DFT results

GeSiO<sub>4</sub> (C2/m) (under an applied pressure of 1.5 GPa) was studied in vdW-DF-cx, where its m<sub>h</sub>* (harmonic average over directions) equals 1.274 m0.

Within rev-vdW-DF2, AuBiF<sub>4</sub> (Cmmm) (remark: doubtful) is found to have a m<sub>h</sub>* (harmonic average over directions) of 2.758 m0.

Sr<sub>2</sub>CaMoO<sub>6</sub> (Fm-3m) (under an applied pressure of 1.5 GPa) was studied in GGA-PBEsol (remark: doubtful), where its m<sub>h</sub>* (harmonic average over directions) equals 1.576 m0.

Within GGA-PBEsol, Cd<sub>4</sub>Si<sub>3</sub>GeN<sub>8</sub> (P1) (using the Zn<sub>4</sub>Si<sub>3</sub>GeN<sub>8</sub> cell parameters) is found to have a m<sub>h</sub>* (harmonic average over directions) of 1.017 m0.

Within r²SCAN, MgZnO<sub>2</sub> (R-3m) (uniaxial strain ∥ [0001]: +1.2%) is found to have a m<sub>h</sub>* (harmonic average over directions) of 1.101 m0.

Within GGA-PBE, Ga<sub>3</sub>B<sub>3</sub>N<sub>5</sub>As (Cm) (uniaxial strain ∥ [100]: +0.8%) (remark: doubtful) is found to have a m<sub>h</sub>* (harmonic average over directions) of 0.390 m0.

Within DFT-LDA, CuPt-ordered InGaP<sub>2</sub> (+3% biaxial (0001) strain at constant perpendicular cell length) is found to have a m<sub>h</sub>* (harmonic average over directions) of 0.279 m0, a strain energy per atom of 21.49 meV/atom and an average in-plane stress (σ<sub>xx</sub> + σ<sub>yy</sub>)/2 (tensile > 0) of 4.984 GPa.

ZnSiN<sub>2</sub> (R3m) was studied in GGA-PBE, where its m<sub>h</sub>* (harmonic average over directions) equals 0.530 m0, its polycrystalline shear modulus in the Voigt-Reuss-Hill approximation equals 90.25 GPa, its Hill-averaged Young's modulus equals 229.6 GPa, its elastic constant C<sub>11</sub> equals 313.4 GPa and its elastic constant C<sub>12</sub> equals 109.9 GPa.

Within optB86b-vdW, TiS<sub>2</sub> (P6<sub>3</sub>mc) (using the SnS<sub>2</sub> cell parameters) is found to have a m<sub>h</sub>* (harmonic average over directions) of 0.732 m0.

BaSrHf2O6 (P4/mmm) (-0.5% uniaxial strain along [001]) was studied in GGA-PBE (remark: doubtful), where its m<sub>h</sub>* (harmonic average over directions) equals 1.265 m0.

Within r²SCAN, SnSiC<sub>2</sub> (P3m1) (uniaxial strain ∥ [0001]: -1%) is found to have a m<sub>h</sub>* (harmonic average over directions) of 0.480 m0.

Within DFT-LDA, ScGe2SbTe5 (P3m1) is found to have a m<sub>h</sub>* (harmonic average over directions) of 0.136 m0.

Within rev-vdW-DF2, SnZnS<sub>2</sub> (P-6m2) (remark: doubtful) is found to have a m<sub>h</sub>* (harmonic average over directions) of 1.300 m0.

CuGaSTe (I2<sub>1</sub>2<sub>1</sub>2<sub>1</sub>) (biaxially strained by -0.8% in the (010) plane) was studied in PBE+D3(BJ) (remark: doubtful: the gap is so narrow that the bands may be inverted), where its m<sub>h</sub>* (harmonic average over directions) equals 0.119 m0.

Within GGA-PBEsol, Hf<sub>2</sub>ZrTiO<sub>8</sub> (C222) (remark: doubtful) is found to have a m<sub>h</sub>* (harmonic average over directions) of 2.071 m0.

Sn<sub>3</sub>GeO<sub>8</sub> (Immm) (biaxially strained by +1.5% in the (100) plane) was studied in GGA-PBEsol, where its m<sub>h</sub>* (harmonic average over directions) equals 1.409 m0, its strain energy per atom equals 4.289 meV/atom and its average in-plane stress (σ<sub>xx</sub> + σ<sub>yy</sub>)/2 (tensile > 0) equals 4.207 GPa.